DFT results

GaN (gallium mononitride), Mn_Ga-Sc_Ga pair, charge +1, spin 3/2, about Cs symmetry, nucleus: Ga with 4 N at 1.93 to 1.98 Å, 3.25 Å from the atom with the most spin, mean of 2 alike
functional: DD-PBE0 on HSE06 geometries
remark: the isotropic part lacks core polarization
⁶⁹Ga isotropic hyperfine coupling: 11.1 MHz
anisotropic part (A∥ − a_iso)/2 of the ⁶⁹Ga hyperfine interaction: 0.67 MHz

β-Ga2O3 (C2/m), C on O's site next to Mg on Ga's site, charge +2, spin 1/2, on the O site with 3 Ga at a mean 1.91 Å and the Ga site with 6 O at a mean 2.00 Å, about C1 symmetry, nucleus: Ga with 4 O at 1.79 to 1.94 Å, 2.67 Å from the atom with the most spin
functional: DD-PBE0 on HSE06 geometries
remark: the isotropic part lacks core polarization
⁶⁹Ga isotropic hyperfine coupling: 76.5 MHz
anisotropic part (A∥ − a_iso)/2 of the ⁶⁹Ga hyperfine interaction: 4.64 MHz